First-principles data

Calculations on a vacancy of O next to a vacancy of O in monoclinic HfO2 (space group P21/c) (in its lowest form at each charge) with r2SCAN (remark: the supercell may bias an open shell's anisotropy; not checked against measurements) yield a change in formation energy per unit tensile biaxial strain in the (001) plane for charge state -1 with the Fermi level at the valence band maximum of -21 meV/% and a linear coefficient of E_f(ε) for uniaxial stress in the [100] direction, ε > 0 in tension, charge state -1, εF at the VBM of -56 meV/%.